Computed values

Within r2SCAN + T-matrix, W on C's site in 4H-SiC in P63mc (4H polytype, hexagonal (h) C site, charge +2, W relaxed off the site, like an interstitial beside a vacancy) (remark: not checked against measurements; the defect's scattering is probably a little low; a charged defect's resonance can depend on the cell's size) is found to have a ν_res, lowest resonant scattering frequency of phonons, sharp or broad, from phase shifts of 2.5 THz.